Formula & System & Functional & Remark & Result \\
\hline
rhombohedral barium titanate & lanthanum-for-titanium substitution & DD-RSH-CAM & - & distance from the La atom to its nearest neighbour, O (charge +1) 2.18 Å; displacement of the La atom from the lattice site (charge +1) 0.12 Å; distance from the La atom to its nearest neighbour, O (charge 0) 2.27 Å; displacement of the La atom from the lattice site (charge 0) 0.11 Å; distance from the La atom to its nearest neighbour, O (charge -1) 2.27 Å; displacement of the La atom from the lattice site (charge -1) 0.14 Å \\
amorphous InGaZnO4 (cooled at 270 K/ps) & In atom (bonded to 6 O; 3.83 Å from the defect) at an O vacancy holding one H (charge +1; as H on metal; the missing O was bonded to 1 In, 1 Ga and 2 Zn; nearest metals Ga at 1.9 Å, Zn at 2.0 Å, In at 2.1 Å, Zn at 2.6 Å and Ga at 3.5 Å) & r²SCAN & not checked against measurements; a learned potential made the glass; without the cell's charged background, about 0.2 eV higher per unit of positive charge; with the core hole its sign may differ & initial-state In 1s binding-energy shift (relative to its element's mean in the defect-free film) 0.47 eV; initial-state In 1s binding-energy shift (relative to the same atom without the defect) 0.61 eV \\